- substitutional nitrogen impurity (N_O) in amorphous In-Ga-Zn-O of composition In:Ga:Zn = 1:4:1, site: O, original bonds: O–Ga 1.81 Å, O–Ga 1.91 Å, O–In 2.12 Å: HSE06 (remark: a learned potential made the glass; not checked against measurements, and a related check on crystals missed; one site in one model) trap level E_t − E_v (+1/-1) 1.70 eV